{"compound": "Sn5Se4", "space_group": "I4/m", "method": "DFT (r2SCAN)", "formation energy [eV/atom]": -0.2}
{"compound": "TiTaSi", "space_group": "I4/mmm", "method": "DFT (r2SCAN)", "formation energy [eV/atom]": -0.6}
{"compound": "Hf5AgIn4", "space_group": "P4/mmm", "method": "SOGGA", "formation energy [eV/atom]": -0.2}
{"compound": "CoNi7", "space_group": "Fm-3m", "method": "DFT (PBEsol)", "formation energy [eV/atom]": 0.0}